corundum V2O3(0001) slab, slab thickness = 4.7 Å / DFT-PBEsol (remark: doubtful) / degree of spin polarisation around EF 53.55 % / maximum local spin moment 1.304 μB
DyGa2 in P6/mmm, (11-20) surface, 4.3 Å film / DFT-PBE / degree of spin polarisation around EF -67.77 % / maximum local spin moment 4.480 μB
Cr2 Ni1 O4 in Fd-3m, Cr_Ni⁰, 28-atom simulation cell / DFT-r2SCAN / degree of spin polarisation around EF 25.26 % / total spin moment per cell 14.42 μB / maximum local spin moment 3.318 μB
Cu1 Ni1(1 1 0) slab in C2/m, slab thickness = 4.8 Å / DFT-PBE / degree of spin polarisation around EF -71.53 % / maximum local spin moment 0.532 μB
Ta2VB6 in R-3m, Fe substituting for V, 1 in 4 / DFT-PBE (remark: doubtful) / degree of spin polarisation around EF -14.49 % / total spin moment per cell 1.714 μB
FeB-type MnB(0 0 1) slab in Pnma, slab thickness = 6.1 Å / DFT-PBEsol / degree of spin polarisation around EF 25.32 % / maximum local spin moment 2.136 μB
Rh, (0001) film, thickness ≈ 11 Å, Co substituted for the outermost Rh / DFT-PBEsol / degree of spin polarisation around EF -9.51 % / maximum local spin moment 2.039 μB
Co3 Fe5 in Im-3m, Ni_Co, substitution level 1/12 / DFT-PBEsol / degree of spin polarisation around EF -43.69 % / total spin moment per cell 72.5 μB / maximum local spin moment 2.698 μB